DFT-HSE06 predicts that Pd replacing Zr (PdZr) in m-ZrO2 (minimum-energy configuration at every charge state) (remark: not checked against measurements) has a relaxation volume of the defect with charge 0 of -2.3 Å3, a formation energy sensitivity to equibiaxial tensile strain in the (001) plane for the defect with charge 0, ∂E_form/∂ε of 106 meV/% and a formation energy change per unit tensile strain under [100] uniaxial stress, defect charge 0 of 4 meV/%.
DD-r²SCAN predicts that the H-vacancy pair (H_i–v_Sc) in cubic Sc2O3 (minimum-energy configuration at every charge state) (remark: not checked against measurements) has a relaxation volume in charge state -2 with the Fermi level at the valence band maximum of 5.0 Å3, a relaxation volume in charge state -2 with the Fermi level at the conduction band minimum of 2.4 Å3, a minimum dE_f/dε over defect orientations for biaxial tensile strain in the (001) plane, q = -2, E_F at the VBM of -105 meV/%, a max. slope of formation energy vs. (001) biaxial tensile strain across orientational variants of the defect, q = -2, E_F = VBM of -30 meV/%, a strain derivative of the defect formation energy for uniaxial stress along [110] (tensile strain positive), charge state -2, E_F at the VBM, minimum over defect orientations of -47 meV/% and a maximum strain derivative of the defect formation energy over orientations, uniaxial tension along [110], charge state -2, Fermi level at the VBM of 20 meV/%.
DD-r²SCAN gives interstitial H next to interstitial O in alpha-quartz SiO2 (P3221) (in its lowest form at each charge) (remark: not checked against measurements) a relaxation volume in charge state -1 with the Fermi level at the valence band maximum of 22.1 Å3, a relaxation volume in charge state -1 with the Fermi level at the conduction band minimum of 1.5 Å3, a biaxial strain coefficient of the formation energy ((001) plane, tensile strain positive) in charge state -1, Fermi energy at the valence-band maximum of -84 meV/%, a strain derivative of the defect formation energy for uniaxial stress along [100] (tensile strain positive), charge state -1, E_F at the VBM, minimum over defect orientations of -50 meV/% and a maximum strain derivative of the defect formation energy over orientations, uniaxial tension along [100], charge state -1, Fermi level at the VBM of -8 meV/%.
DFT-PBEsol gives substitutional Mg (MgTa) in bcc Ta (remark: this method missed its lab check) a defect relaxation volume of 1.5 Å3, a biaxial strain coefficient of the formation energy, (110) plane, tensile strain positive of -19 meV/% and a slope of defect formation energy vs. axial tensile strain, uniaxial stress in the [100] direction of -5 meV/%.
DFT-PBEsol gives interstitial He in C (Fd-3m) (in the lowest form on its migration path) (remark: the same calculation in r2SCAN missed its lab check) a relaxation volume of the defect with charge 0 of 4.1 Å3.
DFT-r2SCAN predicts that N on O's site next to Sn on Ga's site in InGaZnO4 (P2/m) (with its cations ordered, in its lowest form at each charge) (remark: not checked against measurements) has a relaxation volume of the defect with charge 0 of 9.3 Å3, a formation energy sensitivity to equibiaxial tensile strain in the (001) plane for the defect with charge 0, ∂E_form/∂ε of -35 meV/% and a formation energy change per unit tensile strain under [100] uniaxial stress, defect charge 0 of -3 meV/%.
DFT-HSE06 gives Cu on Si's site in Si2N2O (Cmc21) (in its lowest form at each charge) (remark: not checked against measurements) a relaxation volume in charge state -2 with the Fermi level at the valence band maximum of 13.4 Å3 and a relaxation volume in charge state -2 with the Fermi level at the conduction band minimum of -5.1 Å3.
DFT-HSE06 gives interstitial O (O_i) in wurtzite GaN (P63mc, no. 186) (in the lowest-energy configuration along its migration path) (remark: a rival form or path lies close; not checked against measurements) a relaxation volume of the defect with charge 0 of 10.4 Å3.
DFT-r2SCAN gives Ru replacing Ti (RuTi) in C54 TiSi2 (remark: not checked against measurements) a defect relaxation volume of -5.9 Å3, a biaxial strain coefficient of the formation energy, (001) plane, tensile strain positive of 95 meV/% and a slope of defect formation energy vs. axial tensile strain, uniaxial stress in the [100] direction of 54 meV/%.
DFT-r2SCAN predicts that the N-Si pair (N_i–Si_Hf) in monoclinic HfO2 (minimum-energy configuration at every charge state) (remark: not checked against measurements) has a relaxation volume in charge state -1 with the Fermi level at the valence band maximum of 11.0 Å3, a relaxation volume in charge state -1 with the Fermi level at the conduction band minimum of 10.2 Å3, a biaxial strain coefficient of the formation energy ((001) plane, tensile strain positive) in charge state -1, Fermi energy at the valence-band maximum of -146 meV/% and a formation energy strain slope, uniaxial tension ∥ [100], q = -1, E_F − E_VBM = 0 of -96 meV/%.
DD-r²SCAN predicts that the N-Al pair (NO–AlTi) in anatase TiO2 (I41/amd, no. 141) (minimum-energy configuration at every charge state) (remark: not checked against measurements) has a relaxation volume in charge state +1 with the Fermi level at the valence band maximum of 8.8 Å3 and a relaxation volume in charge state +1 with the Fermi level at the conduction band minimum of 8.5 Å3.
DFT-r2SCAN predicts that B replacing Si (BSi) in C11b MoSi2 (remark: not checked against measurements) has a defect relaxation volume of -5.7 Å3, a biaxial strain coefficient of the formation energy, (001) plane, tensile strain positive of 172 meV/% and a slope of defect formation energy vs. axial tensile strain, uniaxial stress in the [100] direction of 65 meV/%.
DFT-PBEsol gives substitutional Co (CoRh) in Rh (Fm-3m, no. 225) (remark: this method missed its lab check) a defect relaxation volume of -2.4 Å3, a biaxial strain coefficient of the formation energy, (111) plane, tensile strain positive of 66 meV/% and a slope of defect formation energy vs. axial tensile strain, uniaxial stress in the [100] direction of 18 meV/%.
DFT-r2SCAN predicts that Co on Ru's site in RuAl (Pm-3m) (remark: it's magnetic in only some functionals) has a relaxation volume in a 216-site supercell of -3.4 Å3, a separation between the defect atom and its nearest Al neighbour of 2.56 Å, a Q_Bader(Co), defect atom of -1.22 e and a Co defect site moment along the supercell's total magnetic moment of 0.37 μ_B.
DD-r²SCAN gives the O-P pair (O_i–P_Si) in beta-Si3N4 (P63/m, no. 176) (minimum-energy configuration at every charge state) (remark: not checked against measurements) a relaxation volume of the defect with charge 0 of 2.1 Å3.
DFT-r2SCAN gives interstitial H (H_i) in zinc blende InP (F-43m, no. 216) (minimum-energy configuration at every charge state) a relaxation volume in charge state -1 with the Fermi level at the valence band maximum of 0.8 Å3, a relaxation volume in charge state -1 with the Fermi level at the conduction band minimum of -12.8 Å3, a biaxial strain coefficient of the formation energy ((001) plane, tensile strain positive) in charge state -1, Fermi energy at the valence-band maximum of -3 meV/%, a strain derivative of the defect formation energy for uniaxial stress along [110] (tensile strain positive), charge state -1, E_F at the VBM, minimum over defect orientations of -7 meV/% and a maximum strain derivative of the defect formation energy over orientations, uniaxial tension along [110], charge state -1, Fermi level at the VBM of 4 meV/%.
DD-r²SCAN predicts that Si on In's site in CuAu-I ordered InGaAs2 (P-4m2) (an ordered alloy, in its lowest form at each charge) (remark: not checked against measurements) has a relaxation volume in charge state +1 with the Fermi level at the valence band maximum of -13.1 Å3, a relaxation volume in charge state +1 with the Fermi level at the conduction band minimum of 2.8 Å3, a biaxial strain coefficient of the formation energy ((001) plane, tensile strain positive) in charge state +1, Fermi energy at the valence-band maximum of 3 meV/% and a change in formation energy per unit tensile strain under uniaxial stress along [100] of the tetragonal cell, charge state +1, Fermi level at the valence band maximum of 1 meV/%.
DFT-r2SCAN predicts that the C–vacancy complex in Ir (Fm-3m, no. 225) (C adjacent to 5 Ir) (remark: rough, from a coarse k-mesh) has a defect relaxation volume of 2.3 Å3.
DFT-r2SCAN predicts that interstitial F (F_i) in rock salt TiN (Fm-3m, no. 225) (in the lowest-energy configuration along its migration path) (remark: not checked against measurements) has a defect relaxation volume of 12.5 Å3.
DFT-r2SCAN gives the Na-Ga pair (Na_i–Ga_Si) in diamond cubic Si (minimum-energy configuration at every charge state) a relaxation volume of the defect with charge 0 of 17.0 Å3, a formation energy sensitivity to equibiaxial tensile strain in the (001) plane for the defect with charge 0, ∂E_form/∂ε of -130 meV/%, a strain sensitivity of the defect formation energy under [110] uniaxial tensile stress, signed minimum over orientations (q = 0) of -62 meV/% and a strain sensitivity of the defect formation energy under [110] uniaxial tensile stress, signed maximum over orientations (q = 0) of -59 meV/%.
RPBE predicts that Mo on Au's site in Au (Fm-3m) (remark: the same calculation in PBEsol missed its lab check) has a defect relaxation volume of -0.8 Å3, a biaxial strain coefficient of the formation energy, (111) plane, tensile strain positive of 4 meV/% and a slope of defect formation energy vs. axial tensile strain, uniaxial stress in the [100] direction of 0 meV/%.
DFT-PBEsol gives interstitial Ru (Ru_i) in corundum (Al2O3) (in the lowest-energy configuration along its migration path) (remark: a rival form or path lies close; not checked against measurements) a relaxation volume in charge state +1 with the Fermi level at the valence band maximum of 16.1 Å3 and a relaxation volume in charge state +1 with the Fermi level at the conduction band minimum of 24.3 Å3.
DFT-r2SCAN predicts that the H–vacancy complex in Al (Fm-3m, no. 225) (H adjacent to 3 Al) (remark: rough, from a coarse k-mesh) has a defect relaxation volume of -0.8 Å3.
DD-r²SCAN gives the H-vacancy pair (H_i–v_N) in 2H-AlN (minimum-energy configuration at every charge state) (remark: not checked against measurements) a relaxation volume in charge state -1 with the Fermi level at the valence band maximum of 2.8 Å3, a relaxation volume in charge state -1 with the Fermi level at the conduction band minimum of -4.2 Å3, a biaxial strain coefficient of the formation energy ((001) plane, tensile strain positive) in charge state -1, Fermi energy at the valence-band maximum of -90 meV/%, a strain derivative of the defect formation energy for uniaxial stress along [100] (tensile strain positive), charge state -1, E_F at the VBM, minimum over defect orientations of -51 meV/% and a maximum strain derivative of the defect formation energy over orientations, uniaxial tension along [100], charge state -1, Fermi level at the VBM of -9 meV/%.
DFT-r2SCAN predicts that the bound N–vacancy pair, with the vacancy on the Ta site, in tantalum carbide TaC (Fm-3m, no. 225) (5-fold Ta-coordinated N, matrix C moved away from the lattice positions) (remark: rough, from a coarse k-mesh) has a defect relaxation volume of -3.9 Å3.
DFT-HSE06 predicts that the H-Cl pair (H_i–Cl_S) in zinc blende ZnS (F-43m, no. 216) (minimum-energy configuration at every charge state) (remark: not checked against measurements) has a relaxation volume of the defect with charge 0 of 9.1 Å3, a biaxial strain coefficient of the defect formation energy ((001) plane, tensile positive), lowest value over all orientations, charge state 0 of -59 meV/%, an upper bound over defect orientations of the formation energy change per unit tensile biaxial strain in the (001) plane, defect charge 0 of 12 meV/%, a strain sensitivity of the defect formation energy under [110] uniaxial tensile stress, signed minimum over orientations (q = 0) of -30 meV/% and a strain sensitivity of the defect formation energy under [110] uniaxial tensile stress, signed maximum over orientations (q = 0) of 38 meV/%.
DD-r²SCAN predicts that Cr replacing B (CrB) in BN (F-43m, no. 216) (minimum-energy configuration at every charge state) (remark: not checked against measurements) has a relaxation volume in charge state -1 with the Fermi level at the valence band maximum of 11.9 Å3, a relaxation volume in charge state -1 with the Fermi level at the conduction band minimum of 11.3 Å3, a minimum dE_f/dε over defect orientations for biaxial tensile strain in the (001) plane, q = -1, E_F at the VBM of -542 meV/%, a max. slope of formation energy vs. (001) biaxial tensile strain across orientational variants of the defect, q = -1, E_F = VBM of -450 meV/%, a strain derivative of the defect formation energy for uniaxial stress along [110] (tensile strain positive), charge state -1, E_F at the VBM, minimum over defect orientations of -273 meV/% and a maximum strain derivative of the defect formation energy over orientations, uniaxial tension along [110], charge state -1, Fermi level at the VBM of -227 meV/%.
DFT-r2SCAN predicts that the H-H pair (H_i–H_i) in 4H-SiC (P63mc, no. 186) (minimum-energy configuration at every charge state) (remark: the pair may not be bound; not checked against measurements) has a relaxation volume in charge state -2 with the Fermi level at the valence band maximum of 5.6 Å3, a relaxation volume in charge state -2 with the Fermi level at the conduction band minimum of 4.9 Å3, a biaxial strain coefficient of the formation energy ((001) plane, tensile strain positive) in charge state -2, Fermi energy at the valence-band maximum of -49 meV/%, a strain derivative of the defect formation energy for uniaxial stress along [100] (tensile strain positive), charge state -2, E_F at the VBM, minimum over defect orientations of -25 meV/% and a maximum strain derivative of the defect formation energy over orientations, uniaxial tension along [100], charge state -2, Fermi level at the VBM of -14 meV/%.
DFT-r2SCAN gives Ga on Si's site next to interstitial H in zinc-blende SiGe (F-43m) (an ordered alloy, in its lowest form at each charge) (remark: not checked against measurements) a relaxation volume of the defect with charge 0 of 12.5 Å3, a biaxial strain coefficient of the defect formation energy ((001) plane, tensile positive), lowest value over all orientations, charge state 0 of -86 meV/%, an upper bound over defect orientations of the formation energy change per unit tensile biaxial strain in the (001) plane, defect charge 0 of -86 meV/%, a strain sensitivity of the defect formation energy under [110] uniaxial tensile stress, signed minimum over orientations (q = 0) of -52 meV/% and a strain sensitivity of the defect formation energy under [110] uniaxial tensile stress, signed maximum over orientations (q = 0) of -31 meV/%.
DFT-r2SCAN predicts that Cd replacing Al (CdAl) in B2 AlNi (remark: not checked against measurements) has a defect relaxation volume of 6.3 Å3, a biaxial strain coefficient of the formation energy, (001) plane, tensile strain positive of -50 meV/% and a slope of defect formation energy vs. axial tensile strain, uniaxial stress in the [100] direction of -15 meV/%.
DFT-r2SCAN predicts that the O-H pair (O_i–H_i) in cubic In2O3 (minimum-energy configuration at every charge state) (remark: the pair may not be bound; not checked against measurements) has a relaxation volume in charge state +2 with the Fermi level at the valence band maximum of 13.8 Å3 and a relaxation volume in charge state +2 with the Fermi level at the conduction band minimum of 24.6 Å3.
DFT-r2SCAN gives interstitial C in TiAl3 (I4/mmm) (most stable site, C next to 4 Al and 2 Ti) (remark: rough, from a coarse k-mesh) a defect relaxation volume of 4.9 Å3.